compound & space group & system & method & remark & result & experiment \\
\hline
ordered In₀.₅Ga₀.₅S & R3m & nanosheet, 2 layers & PBE+D3 & doubtful & electron affinity 4.31 eV & - \\
ordered Sn₀.₇₅Ge₀.₂₅Se & Pm3̄m & - & rev-vdW-DF2 & doubtful: the cell and its end members may not have kept one structure & energy of mixing from SnSe and GeSe in the Fm-3m structure 20.54 meV/atom & - \\
ordered AlP₀.₇₅As₀.₂₅ & I4̄2m & under -0.5% of biaxial strain in the (001) plane & HSE & - & calculated widest gap near the Fermi level 2.057 eV; calculated gap between filled and empty levels 2.057 eV & - \\
Ni₃S₂(0001) surface & R32 & 9.5 Å film & RPBE & - & density of states within about 0.2 eV of the Fermi level 0.946 states/eV per atom & - \\
NiAs-type CrSb(112̄0) surface & - & 8.0 Å film & r²SCAN & - & density of states within about 0.4 eV of the Fermi level 0.495 states/eV per atom; spin polarisation near the Fermi level 45.98 %; largest spin moment on one atom 3.627 μB & - \\
AgSbO3 & Fd-3m & Zn substituting for Ag, 1 in 8 & GGA-PBEsol & - & lattice constant a 10.29 Å; mean distance from the doped site to its 6 nearest neighbours 2.410 Å; change in volume per atom 0.066 % & - \\
Al₃PSb₂ & Cm & P-site Sn, 1 in 5 & r²SCAN & doubtful & substitution energy 2.27 eV & - \\
rutile GeO2 & P42/mnm & (100) surface, 6.6 Å film & rSCAN & - & ionization energy 8.95 eV & - \\
NiZnAl₂(100) surface & P2₁/m & 6.2 Å film & BLYP & - & density of states within about 0.2 eV of the Fermi level 0.458 states/eV per atom & - \\
NbSnS₂Se₂ & Cm & nanosheet, 1 layer & PBE+D3(BJ) & - & formation energy -0.54 eV per atom & - \\
hexagonal La₂O₃ & - & neutral vacancy on the O sublattice (6-fold site), 30-atom cell & GGA-PBEsol & - & calculated widest gap near the Fermi level 3.064 eV; calculated gap between filled and empty levels 0.370 eV & undoped La2O3 (P-3m1): band gap = 6.0 eV (indirect, approximate) \\
ordered Ta₀.₅Nb₀.₅N & P3̄m1 & neutral vacancy on the N sublattice (next to 6 Nb), 32-atom cell & GGA-PBEsol & - & mean outward shift of the defect site's first shell of neighbours -0.008 Å; largest shift of a host atom 0.029 Å & - \\
MoSTe & R3m & nanosheet, 1 layer & LDA & doubtful & ionization energy 4.63 eV & - \\
shandite-type Co₃In₂S₂ & - & neutral interstitial N atom, 28-atom cell & GGA-PBEsol & - & largest shift of a host atom 0.544 Å & - \\
HfVN₂(112̄0) surface & P6̄m2 & 8.9 Å film & GGA-PBEsol & - & work function 2.90 eV & - \\
hcp Sc(101̄0) surface & P6₃/mmc & 14.4 Å film & GGA-PBE & - & density of states within about 0.2 eV of the Fermi level 1.990 states/eV per atom & - \\
wurtzite LiF & - & F-site O, 1 in 18 & PW91 & doubtful: it includes the strain energy of another functional's geometry & substitution energy 4.42 eV & - \\
GaNbO₄ & Pmc2₁ & neutral vacancy on the Ga sublattice, 24-atom cell, from the pure elements & SevenNet-l3i5 (machine-learned potential) & - & formation energy 5.23 eV & - \\
RuNiSi4 & C2/m & (100) surface, 12.5 Å film & GGA-PBE & - & density of states within about 0.2 eV of the Fermi level 0.359 states/eV per atom & - \\
W3GeSi5 & Cm & Ga substituting for Si (site 1 of 5), 1 in 15 & GGA-PBE & - & density of states within about 0.4 eV of the Fermi level 0.183 states/eV per atom & - \\
ordered Mg₀.₅Zn₀.₅F₂(010) surface & Cmmm & 13.5 Å film & HSE06@PBE & - & ionization energy 10.20 eV & - \\
ScInAlN₃ & P3m1 & neutral vacancy on the N sublattice (next to 3 Al and 3 In), 24-atom cell, from the pure elements & GGA-PBE & doubtful: it includes the strain energy of another functional's geometry & formation energy 2.36 eV & - \\
BeAlB(110) surface & F4̄3m & 8.7 Å film & r²SCAN & doubtful: it includes the strain energy of another functional's geometry & surface energy 1.92 J/m² & - \\
WSiC₂(112̄0) surface & R3m & 6.2 Å film & WC & doubtful: it includes the strain energy of another functional's geometry & surface energy 2.31 J/m² & - \\